First-principles data

crystal	symmetry	system	theory	calculated E_g (direct) [eV]
ordered Hg0.5Zn0.5Se(0 1 0) surface	Cm	thickness t = 6.2 Å	r²SCAN+rVV10	1.475
SnPt2S2Se4	C2/m	-	HSE06+D3	1.724